HSE06, on the structure from r2SCAN+U gives ZnV3O8 (space group Iba2) an ion-clamped dielectric constant of 4.35.
r²SCAN gives cubic BSb(100) (remark: may be polar) a surface energy per unit area of 1.18 J m⁻².